formula; symmetry; system; theory; remark; result
Ba₂NaIn; Immm, orthorhombic; -; DFT (PBEsol); -; density of states N(E) averaged over approximately EF ± 0.4 eV 1.002 states/eV per atom
In₄Co₄BiSb₃; P4̄3m, cubic; uniaxial strain ∥ [110]: +1%; r2SCAN+SOC; -; "density of states N(E) averaged over approximately EF ± 0.4 eV 0.747 states/eV per atom; energy relative to the unstrained structure 0.580 meV/atom; uniaxial normal stress (compression negative) 0.942 GPa"
Mg2Sc2Cu; I4/mmm; -; DFT (PBEsol); doubtful: it relaxed to a cell whose proportions differ from the given one's by over 8%; density of states N(E) averaged over approximately EF ± 0.4 eV 0.940 states/eV per atom
MoSnO2; C2/m; -; rVV10; -; "density of states N(E) averaged over approximately EF ± 0.4 eV 0.395 states/eV per atom; highest spin magnetic moment among all atomic sites 1.492 μ_B"
Ta₂Ru₃; Fmmm, orthorhombic; -; SCAN+rVV10; -; density of states N(E) averaged over approximately EF ± 0.4 eV 0.587 states/eV per atom
Lu₃BiSb₂O₆; C2/m, monoclinic; -; DFT (r2SCAN); doubtful: the k-mesh, or the interpolation on it, may be too coarse; "density of states N(E) averaged over approximately EF ± 0.4 eV 0.169 states/eV per atom; alloy formation enthalpy from the R3̄m parent compounds LuBiO₂ and LuSbO₂ -2.212 meV/atom"
Au₂InBi₂Sb; P4̄m2, tetragonal; -; DFT-LDA; -; density of states N(E) averaged over approximately EF ± 0.4 eV 0.446 states/eV per atom
Hf₆Al₃CN₂; C2/m, monoclinic; -; hybrid DFT (HSE06); -; density of states N(E) averaged over approximately EF ± 0.4 eV 0.243 states/eV per atom
Ir4Ni2AlIn5; I4/mmm; -; vdW-DF-cx; -; density of states N(E) averaged over approximately EF ± 0.4 eV 0.356 states/eV per atom
Ca2Pt3Au3Al4; Cmmm; -; optB86b-vdW; doubtful; density of states N(E) averaged over approximately EF ± 0.4 eV 0.451 states/eV per atom
La2In3GaAl4; Amm2; -; hybrid DFT (HSE06); -; "density of states N(E) averaged over approximately EF ± 0.4 eV 0.413 states/eV per atom; highest phonon frequency at q = 0 for the cell used in the calculation 277.9 cm⁻¹; alloy formation enthalpy from the I4/mmm parent compounds LaGa₂Al₂ and LaIn₂Al₂ 1.066 meV/atom"
Ca₄RuIr₃Ga₂Si₂; Fmm2, orthorhombic; -; DFT (PBEsol); -; "density of states N(E) averaged over approximately EF ± 0.4 eV 0.417 states/eV per atom; Voigt–Reuss–Hill shear modulus 47.23 GPa; Hill Young's modulus EH 116.3 GPa; highest phonon frequency at q = 0 for the cell used in the calculation 382.9 cm⁻¹; alloy formation enthalpy from the P4mm parent compounds Ca₂Ir₂GaSi and Ca₂Ru₂GaSi -9.845 meV/atom; ν (Hill average) 0.232"
Sc₆AlGaSi₄; C2/m, monoclinic; +1.6% biaxial strain in (001), no Poisson relaxation; DFT (PBEsol); -; "density of states N(E) averaged over approximately EF ± 0.4 eV 0.571 states/eV per atom; energy relative to the unstrained structure 7.414 meV/atom; average in-plane stress (tensile positive) 3.890 GPa"
Pt₅S₃Se₅Te₂; P3m1, trigonal; under biaxial strain of -3% in the (0001) plane; r2SCAN-L; -; density of states N(E) averaged over approximately EF ± 0.4 eV 0.220 states/eV per atom
Ca₃HfZr₂Sb₆; Cm, monoclinic; -; DFT (PBEsol); -; "density of states N(E) averaged over approximately EF ± 0.4 eV 0.340 states/eV per atom; Voigt–Reuss–Hill shear modulus 25.22 GPa; Hill Young's modulus EH 66.23 GPa; highest phonon frequency at q = 0 for the cell used in the calculation 197.7 cm⁻¹; alloy formation enthalpy from the R3m parent compounds CaZrSb₂ and CaHfSb₂ 0.020 meV/atom; ν (Hill average) 0.313"
Hf₂ZrPtSe₇Te; Pm, monoclinic; -; DFT-LDA; -; density of states N(E) averaged over approximately EF ± 0.4 eV 0.187 states/eV per atom
Rh₂Ni₂MgIn₃; Fmmm, orthorhombic; -; DFT (r2SCAN); -; "density of states N(E) averaged over approximately EF ± 0.4 eV 0.516 states/eV per atom; highest phonon frequency at q = 0 for the cell used in the calculation 293.9 cm⁻¹; alloy formation enthalpy from the P4/mmm parent compounds RhNiMg₂ and RhNiIn₂ -49.69 meV/atom"
YLu₃Zn₂In₂; I4mm, tetragonal; -; DFT (r2SCAN); -; "density of states N(E) averaged over approximately EF ± 0.4 eV 0.546 states/eV per atom; highest phonon frequency at q = 0 for the cell used in the calculation 174.8 cm⁻¹; alloy formation enthalpy from the P4/mmm parent compounds Y₂ZnIn and Lu₂ZnIn 1.303 meV/atom"
WMoAgAl₉; P312, trigonal; -; hybrid DFT (HSE06); -; density of states N(E) averaged over approximately EF ± 0.4 eV 0.364 states/eV per atom
WIn2SbO8; Cmmm; -; hybrid DFT (HSE06); -; density of states N(E) averaged over approximately EF ± 0.4 eV 0.102 states/eV per atom
Ni₃PdSi₈; Pm3̄m, cubic; -; DFT (PBEsol); -; "density of states N(E) averaged over approximately EF ± 0.4 eV 0.289 states/eV per atom; highest phonon frequency at q = 0 for the cell used in the calculation 414.4 cm⁻¹; alloy formation enthalpy from the Fm3̄m parent compounds NiSi₂ and PdSi₂ 13.10 meV/atom"
In₄Ni₄BiSb₃; P4̄3m, cubic; -; DFT (PBEsol); -; density of states N(E) averaged over approximately EF ± 0.4 eV 0.428 states/eV per atom
Cs₂BiF₆; P3̄m1, trigonal; -; mBEEF; doubtful: the average over energy may be far from the value at the Fermi level itself, and can even change the other way; density of states N(E) averaged over approximately EF ± 0.4 eV 0.307 states/eV per atom
PdPtZn₁₀; C2/m, monoclinic; -; rMS-RPBEl; -; density of states N(E) averaged over approximately EF ± 0.4 eV 0.240 states/eV per atom
FeIn2; Fmmm; -; DFT (PBEsol); not the ground state; "density of states N(E) averaged over approximately EF ± 0.4 eV 0.719 states/eV per atom; Voigt–Reuss–Hill shear modulus 28.42 GPa; Hill Young's modulus EH 75.22 GPa; highest phonon frequency at q = 0 for the cell used in the calculation 232.4 cm⁻¹; highest spin magnetic moment among all atomic sites 1.916 μ_B; ν (Hill average) 0.323"
Zr₂VMo; R3̄m, rhombohedral; -; DFT (r2SCAN); -; "density of states N(E) averaged over approximately EF ± 0.4 eV 1.166 states/eV per atom; Voigt–Reuss–Hill shear modulus 39.14 GPa; Hill Young's modulus EH 106.8 GPa; C11 187.8 GPa; C12 106.8 GPa; C13 104.7 GPa"
Mg₂AgHg₃; R3̄m, rhombohedral; -; BEEF-vdW; -; "density of states N(E) averaged over approximately EF ± 0.4 eV 0.390 states/eV per atom; highest phonon frequency at q = 0 for the cell used in the calculation 176.2 cm⁻¹"
ε-TiO; -; -; r2SCAN-L; -; density of states N(E) averaged over approximately EF ± 0.4 eV 0.227 states/eV per atom
TaW₂MoSi₈; Cmmm, orthorhombic; -; HISS; -; density of states N(E) averaged over approximately EF ± 0.4 eV 0.154 states/eV per atom
4Hb-TaS₂; -; -; DFT-LDA; -; density of states N(E) averaged over approximately EF ± 0.4 eV 0.530 states/eV per atom
Mg₂Sc₆Fe₃Co; I4mm, tetragonal; -; DFT (PBEsol); -; "density of states N(E) averaged over approximately EF ± 0.4 eV 0.859 states/eV per atom; Voigt–Reuss–Hill shear modulus 41.57 GPa; Hill Young's modulus EH 106.3 GPa; highest phonon frequency at q = 0 for the cell used in the calculation 307.8 cm⁻¹; alloy formation enthalpy from the P4/mmm parent compounds MgSc₃Co₂ and MgSc₃Fe₂ -9.239 meV/atom; ν (Hill average) 0.279"
Pd₆CuAu₂Zn₃; Cmmm, orthorhombic; P = 20 GPa; DFT (PBEsol); -; density of states N(E) averaged over approximately EF ± 0.4 eV 0.276 states/eV per atom